DFT results

## monoclinic Br₂CoF₂K₂ (space group C2/m), (001)-plane biaxial strain: +1%
HSE06 results
longest distance from F to its first shell of neighbours: 1.925 Å
strain normal to the (001) plane: -0.848 %

## trigonal Al₂La₂NiZn₃ (space group P3m1)
r2SCAN results
density of states within about 0.2 eV of the Fermi level: 0.611 states/eV per atom